[r2SCAN] Ga₂NiY (space group Cmmm, #65): bare conduction-electron plasma energy Ep = 5.03 eV, minimum Drude plasma frequency over polarization directions = 2.42 eV, lowest-energy plasmon = 14.24 eV, −Re(ε)/Im(ε) at a wavelength of 633 nm = 0.36, absorptance averaged over the solar spectrum in the opaque limit = 42 %, daylight transmission at 10 nm thickness = 38 %
[r2SCAN] AsB₂Hf₂Ru₅ (space group P4/mbm, #127): bare conduction-electron plasma energy Ep = 2.92 eV, minimum Drude plasma frequency over polarization directions = 1.70 eV, lowest-energy plasmon = 23.57 eV, absorptance averaged over the solar spectrum in the opaque limit = 51 %, daylight transmission at 10 nm thickness = 19 %, hyperbolic window width = 0.00 eV
[r2SCAN] Au₂Ge₂La (space group I4/mmm, #139): bare conduction-electron plasma energy Ep = 4.93 eV, minimum Drude plasma frequency over polarization directions = 4.77 eV, lowest-energy plasmon = 12.99 eV, absorptance averaged over the solar spectrum in the opaque limit = 44 %, daylight transmission at 10 nm thickness = 23 %, hyperbolic window width = 0.00 eV
[r2SCAN] BaNi2Al2 (space group P4/nmm): bare conduction-electron plasma energy Ep = 4.22 eV, minimum Drude plasma frequency over polarization directions = 2.59 eV, lowest-energy plasmon = 11.44 eV, −Re(ε)/Im(ε) at a wavelength of 633 nm = 0.56, absorptance averaged over the solar spectrum in the opaque limit = 37 %, daylight transmission at 10 nm thickness = 35 %
[r2SCAN] HoIr (space group Pm-3m): bare conduction-electron plasma energy Ep = 3.83 eV, lowest-energy plasmon = 11.75 eV, −Re(ε)/Im(ε) at a wavelength of 633 nm = 0.86, absorptance averaged over the solar spectrum in the opaque limit = 35 %, daylight transmission at 10 nm thickness = 43 %, average interband ε₂ between 800 and 2500 nm = 57
[r2SCAN] GaIr₂Mn₄Si (space group P4̄m2, #115): bare conduction-electron plasma energy Ep = 3.05 eV, minimum Drude plasma frequency over polarization directions = 2.85 eV, lowest-energy plasmon = 17.93 eV, absorptance averaged over the solar spectrum in the opaque limit = 47 %, daylight transmission at 10 nm thickness = 21 %, hyperbolic window width = 0.00 eV
[r2SCAN] Ag₅AlAu₂ (space group Pbam, #55): bare conduction-electron plasma energy Ep = 6.93 eV, minimum Drude plasma frequency over polarization directions = 6.44 eV, −Re(ε)/Im(ε) at a wavelength of 633 nm = 2.0, absorptance averaged over the solar spectrum in the opaque limit = 16 %, daylight transmission at 10 nm thickness = 38 %, hyperbolic window width = 0.00 eV
[r2SCAN] InIrZr (space group Pnma, #62): bare conduction-electron plasma energy Ep = 2.90 eV, minimum Drude plasma frequency over polarization directions = 2.68 eV, lowest-energy plasmon = 14.15 eV, absorptance averaged over the solar spectrum in the opaque limit = 45 %, daylight transmission at 10 nm thickness = 25 %, hyperbolic window width = 0.00 eV
[r2SCAN] CuInSc (space group P6̄2m, #189): bare conduction-electron plasma energy Ep = 3.26 eV, minimum Drude plasma frequency over polarization directions = 1.51 eV, lowest-energy plasmon = 12.61 eV, −Re(ε)/Im(ε) at a wavelength of 633 nm = 0.04, absorptance averaged over the solar spectrum in the opaque limit = 42 %, daylight transmission at 10 nm thickness = 25 %
[r2SCAN] Au₂Ca₂Mg₃ (space group C2/m, #12): bare conduction-electron plasma energy Ep = 4.67 eV, minimum Drude plasma frequency over polarization directions = 3.72 eV, lowest-energy plasmon = 8.99 eV, −Re(ε)/Im(ε) at a wavelength of 633 nm = 1.2, absorptance averaged over the solar spectrum in the opaque limit = 25 %, daylight transmission at 10 nm thickness = 35 %
[r2SCAN] HfRh2Al5 (space group I4/mmm): bare conduction-electron plasma energy Ep = 3.68 eV, minimum Drude plasma frequency over polarization directions = 2.72 eV, lowest-energy plasmon = 17.92 eV, absorptance averaged over the solar spectrum in the opaque limit = 46 %, daylight transmission at 10 nm thickness = 22 %, hyperbolic window width = 0.00 eV
[r2SCAN] CaCu2Zn3 (space group P6/mmm): bare conduction-electron plasma energy Ep = 6.76 eV, minimum Drude plasma frequency over polarization directions = 6.02 eV, lowest-energy plasmon = 11.94 eV, −Re(ε)/Im(ε) at a wavelength of 633 nm = 1.9, absorptance averaged over the solar spectrum in the opaque limit = 22 %, daylight transmission at 10 nm thickness = 46 %
[r2SCAN] BaRh3B2 (space group P6/mmm): bare conduction-electron plasma energy Ep = 3.69 eV, minimum Drude plasma frequency over polarization directions = 3.25 eV, lowest-energy plasmon = 11.96 eV, −Re(ε)/Im(ε) at a wavelength of 633 nm = 0.03, absorptance averaged over the solar spectrum in the opaque limit = 49 %, daylight transmission at 10 nm thickness = 30 %
[r2SCAN] Ge₃Ni₄RhY₂ (space group P4̄m2, #115): bare conduction-electron plasma energy Ep = 4.11 eV, minimum Drude plasma frequency over polarization directions = 2.57 eV, lowest-energy plasmon = 15.97 eV, −Re(ε)/Im(ε) at a wavelength of 633 nm = 0.27, absorptance averaged over the solar spectrum in the opaque limit = 40 %, daylight transmission at 10 nm thickness = 30 %
[r2SCAN] PRuY (space group P6̄2m, #189): bare conduction-electron plasma energy Ep = 3.95 eV, minimum Drude plasma frequency over polarization directions = 1.25 eV, lowest-energy plasmon = 18.23 eV, interband transition threshold = 0.42 eV, absorptance averaged over the solar spectrum in the opaque limit = 49 %, daylight transmission at 10 nm thickness = 27 %
[r2SCAN] TiW (space group Amm2, #38): bare conduction-electron plasma energy Ep = 4.56 eV, minimum Drude plasma frequency over polarization directions = 4.11 eV, −Re(ε)/Im(ε) at a wavelength of 633 nm = 0.16, absorptance averaged over the solar spectrum in the opaque limit = 37 %, daylight transmission at 10 nm thickness = 25 %, average interband ε₂ between 800 and 2500 nm = 59